Calculated properties

gas-phase ion-pair formation e⁻ + Ta(NtBu)F → Ta(NtBu)⁺ + F⁻ + e⁻ by PBE0-D3(BJ)//ωB97X-D3(BJ) (remark: not checked against measurements; a ground state's spin is unsure) → thermochemical threshold at 0 K 9.64 eV
the gas-phase dissociative electron attachment e⁻ + HfCl2(NH2) → HfCl(NH2)⁻ + Cl by PBE0-D3(BJ)//ωB97X-D3(BJ) (remark: not checked against measurements) → thermochemical threshold at 0 K 4.60 eV